Computed values

Task: estimate the HSE06 + SOC result for the Zn0.375Cd0.625Se/Zn0.5625Cd0.4375S0.8125Te0.1875 heterojunction, coherently strained to (001)-oriented InP.
Answer: electron barrier from the first layer into the second 0.293 eV, hole barrier from the first layer into the second -0.00917 eV, theoretical first layer's gap 1.62 eV and theoretical second layer's gap 1.90 eV

Task: estimate the r2SCAN+rVV10 result for Pnma CaZrO3(001) on Fddd Ag2SeO4(011).
Answer: work of separation 1.35 J/m², shortest distance across 2.26 Å and interface dipole -0.0106 eV

Q: What does r2SCAN+rVV10 with HSE06 band edges give for R-3m Ca2PI(10-14) on Fd-3m Ge(100)?
A: The valence offset (film less substrate) is -1.41 eV and the conduction offset (film less substrate) is 0.240 eV.

Task: estimate the r2SCAN+rVV10 with HSE06 band edges result for R-3m Al4C3(0001) grown on P-3m1 Ge2Sb2Te5(0001).
Answer: valence offset (film less substrate) 0.0179 eV and conduction offset (film less substrate) 1.83 eV

Q: What does r2SCAN with HSE06 band edges give for the amorphous Al2O3/Sb3Pt interface (remark: a learned potential made the glass; doubtful)?
A: The hole barrier is 3.67 eV.

Q: What does r2SCAN+rVV10 with HSE06 band edges give for 1L-CdCl2/1L-In2Se3-tet?
A: The electron barrier from the lower sheet into the upper is 0.450 eV.

Task: estimate the r2SCAN+rVV10 with HSE06 band edges result for Cmm2 V2MoO8(100) grown on Fd-3m Si(111), fit 3.
Answer: valence offset (film less substrate) -1.24 eV and conduction offset (film less substrate) -0.407 eV

Task: estimate the r2SCAN+rVV10 with HSE06 band edges result for Fm-3m K2Se(110) grown on Fm-3m LaN(100).
Answer: valence offset (film less substrate) -1.54 eV and conduction offset (film less substrate) 0.783 eV

Task: estimate the r2SCAN+rVV10 with HSE06 band edges result for the Pm-3m CoAl(110)/P-4m2 AlGaAs2(100) [zincblende (110)] contact (remark: this method failed a lab check: a barrier's change between two metals on one substrate).
Answer: electron barrier 0.674 eV and hole barrier 1.08 eV

Q: What does r2SCAN+rVV10 give for P63/mmc Cr2AlC(0001) on Fm-3m BaO(100)?
A: The shortest distance across is 1.76 Å and the interface dipole is 3.14 eV.

Q: What does r2SCAN with HSE06 band edges give for V on amorphous SiO2 (remark: a learned potential made the glass; doubtful)?
A: The hole barrier is 5.30 eV.

Task: estimate the r2SCAN+rVV10 result for Fm-3m Au(111) on R-3m RbNdS2(10-14).
Answer: shortest distance across 2.56 Å and interface dipole 1.70 eV

Task: estimate the r2SCAN+rVV10 result for Fm-3m Li2Te(111) on R-3c Al2O3(0001).
Answer: work of separation 1.80 J/m², shortest distance across 2.02 Å and interface dipole -0.347 eV

Q: What does r2SCAN+rVV10 with HSE06 band edges give for the I41md NbAs(101)/I-4 BPO4(100) contact (remark: this method failed a lab check: a barrier's change between two metals on one substrate)?
A: The electron barrier is 3.13 eV and the hole barrier is 6.50 eV.

Experimentally, CdTe (zincblende, F-43m) has a hole mass of 0.63 m_e (300 K).
Q: What does HSE06 with spin-orbit coupling where it matters, averaged at 300 K, over all directions give for wurtzite CdTe (P63mc)?
A: The mean hole mass in HSE06 is 0.61 mₑ.

Q: What does r2SCAN+rVV10 give for P-4m2 Ga2AsP(001) [zincblende (100)] on I-42m Ag2ZnSnS4(001)?
A: The work of separation is 1.39 J/m², the shortest distance across is 2.39 Å and the interface dipole is 0.657 eV.